Calculated properties

Q: What does r2SCAN+rVV10 give for the NaK₃Se₂(010) surface [Ibam, #72]?
A: The VBM depth below vacuum is 3.45 eV.

Task: estimate the r2SCAN+U+rVV10 result for Ti₈O₁₃ [R3̄, #148].
Answer: bulk elastic modulus 164 GPa

Q: What does r2SCAN with the RPA's correction give for a Vac(C) (q = 0) center in Zr₃HfC₄ [Pm3̄m, #221]?
A: The vacancy formation energy for the most electronegative species with RPA correction is 1.33 eV.

Task: estimate the the study of doping limits (r2SCAN+rVV10, against HSE06's band edges) result for Cd4TeSe3 [Pmm2].
Answer: n-type doping limit below the conduction band minimum -0.74 eV, lowest Fermi level attainable by p-type doping, referenced to the VBM -0.19 eV and larger of the doping-limit offsets E_C − E_lim(n) and E_lim(p) − E_V -0.19 eV

Task: estimate the r2SCAN result for a Vac(Zn) (q = 0) center in Zn₂Mo₃N [P4₁32, #213].
Answer: ΔM_tot per vacancy 0.00 Bohr magnetons

Task: estimate the r2SCAN result for Cd₈Dy [I4/mmm, #139].
Answer: volume per atom 22.1 Å3/atom

Task: estimate the r2SCAN result for ilmenite TiCoO₃.
Answer: theoretical direct band gap 1.38 eV

Q: What does r2SCAN give for the Cu₂La₃(110) surface [I4/mmm, #139]?
A: The work function φ is 2.89 eV.

Q: What does r2SCAN give for ZrSnF6 [P2/c]?
A: The shear modulus is 22 GPa and the modulus of elasticity is 56 GPa.

Task: estimate the DD-r2SCANH with spin-orbit coupling result for Cu₃PSe₂S₂ [Pmn2₁, #31].
Answer: DD-r²SCANH E_g(min. direct) − E_g(fundamental) 0.00 eV

Task: estimate the r2SCAN result for the xenotime-type ScAsO₄(100) surface.
Answer: E_ads(H) on an anion 0.44 eV

Q: What does r2SCAN give for W₂YTlO₈ [C2/c, #15]?
A: The optical dielectric constant calculated with r2SCAN is 4.70.

Task: estimate the HSE06 result for Mg2SnSiP4 [I-4].
Answer: volume per atom 22.8 Å3/atom

Q: What does r2SCAN give for the Zn₂Pd₃Ba(101̄0) surface [P6/mmm, #191]?
A: The surface energy γ is 1.13 J/m2.

Task: estimate the r2SCAN+rVV10 result for the Co₂Hf₅Te₂(001) surface [Cmcm, #63] (spin polarization neglected).
Answer: surface energy γ 0.86 J/m2

Task: estimate the r2SCAN+rVV10 result for the V₅B₆(101) surface [Cmmm, #65].
Answer: work function φ 4.73 eV

Q: What does r2SCAN give for Ni₈Co₄Fe [C2/m, #12]?
A: The site magnetic moment (max.) is 3.02 Bohr magnetons, the saturation magnetisation μ_0M_s is 1.33 T, the absolute spin polarisation at the Fermi level is 67 % and the ferromagnetic stabilization energy relative to the lowest competing magnetic order is 60 meV per magnetic atom.

Task: estimate the r2SCAN result for the ZnNi₃B₂(113̄) surface [C2/m, #12] (spin polarization neglected).
Answer: surface energy γ 1.85 J/m2

Task: estimate the r2SCAN result for the Ga₂InPd₃(0001) surface [P6/mmm, #191].
Answer: work function φ 4.20 eV

Task: estimate the the study of a defect in HSE06 (with r2SCAN+rVV10's lattice and size correction) result for a Zrᵢ center in Zr₂HfSe₆ [P3̄m1, #164].
Answer: HSE06-calculated depth ΔE of the deepest defect level from the closer of E_c and E_v 0.40 eV

Q: What does DD-r2SCANH with spin-orbit coupling give for BiY₃S₆ [P2₁, #4]?
A: The theoretical VBM–CBM gap is 2.31 eV.

Task: estimate the r2SCAN result for PdSe₂ [C2/c, #15].
Answer: net magnetic moment μ 0.00 μB/atom

Q: What does r2SCAN+rVV10 give for defect chalcopyrite CdAl2Se4 [I-4]?
A: The E_f is -0.96 eV atom⁻¹.

Q: What does a search for surface states (r2SCAN+rVV10) give for chalcopyrite GaAgSe₂ (remark: may differ on a face or cut of like energy)?
A: The theoretical intrusion of empty surface bands into the bulk gap is 0.00 eV, the theoretical band gap narrowing due to occupied surface states is 0.00 eV and the theoretical total extent of surface states into the band gap is 0.00 eV.

Task: estimate the r2SCAN result for the Hf₂CSe MAX phase(0001) surface.
Answer: work function φ 5.09 eV

Q: What does r2SCAN give for In₉Cu₄Sc₁₁ [Cmmm, #65]?
A: The calculated density is 6.02 g cm⁻³, the formation energy with respect to competing phases is 6 meV per atom, the cohesive energy E_c is 3.89 eV atom⁻¹ and the N(E_F) is 0.55 per eV per atom.

Q: What does the study of adsorption in HSE06+D4 (starting from r2SCAN's structures) give for the AlNb₂C MAX phase(101̄0) surface?
A: The ΔE_O* (HSE06+D4) is -2.25 eV.

Task: estimate the r2SCAN+rVV10 result for GaNdSi [I4₁md, #109].
Answer: calculated density 6.42 g cm⁻³, formation energy with respect to competing phases -24 meV per atom and N(E_F) 0.13 per eV per atom

Q: What does r2SCAN, against HSE06's band edges give for V on Y's site in alpha-Y2Si2O7 [P-1]?
A: The donor ionization energy is 4.61 eV, the acceptor level position above E_v is 3.64 eV and the distance of the deepest charge transition level from the closer band edge is 2.90 eV.

Q: What does r2SCAN+rVV10 give for Zn₂GeSiP₄ [I4̄, #82]?
A: The elongation of the crystal's equilibrium form is 1.02, the ECS flatness is 1, the relative area of the most exposed facet family in the Wulff construction is 41 %, the surface energy weighted by Wulff facet area fractions is 1.14 J/m2, the formation energy at a particle size of 5 nm is -0.165 eV atom⁻¹ and the equilibrium crystal shape (ECS) sphericity Ψ is 0.95.

Task: estimate the r2SCAN+rVV10 result for LiKTe [P4/nmm, #129].
Answer: bulk elastic modulus 22 GPa

In the lab, Y (Im-3m) shows a density of 4.25 g/cm³ (β, bcc, high-temperature phase). In the lab, Y (hcp, P63/mmc) shows a cohesive energy of 421.3 kJ/mol, or 4.366 eV per atom (sublimation enthalpy at 298 K).
Q: What does r2SCAN+rVV10 give for bcc Y?
A: The calculated density is 4.43 g cm⁻³, the cohesive energy E_c is 4.21 eV atom⁻¹ and the N(E_F) is 1.936 per eV per atom.